MoO3(010) (α phase, bare surface), ligand transfer O* + PF5 → O-PF4* + F*, which hands F to a top Mo atom (originally bonded to 6 O), 1.29 nm² cell; r2SCAN+rVV10 (remark: the ligand ends on another atom; the slab may be too thin); F-Mo distance in the product between the atoms that were meant to bond 2.93 Å; length of the new P-O bond in the product 1.59 Å